{"compound": "C21H17NO", "space_group": "P21", "method": "HSE06 hybrid DFT", "computed E_g^dir [eV]": 3.85, "computed E_g^SOC [eV]": 3.67}